{"compound": "HCl/In2O3(111) (bixbyite phase, coverage 1.7 nm⁻², clean starting surface)", "system": "A = 1.78 nm² per surface cell", "method": "r2SCAN+rVV10", "remark": "from a provisional projection", "bond-averaged Cl-In ICOHP for added Cl atoms with In coordination number 2 [eV]": -2.76, "average Cl–In ICOBI of added Cl atoms coordinated to 2 In": 0.38}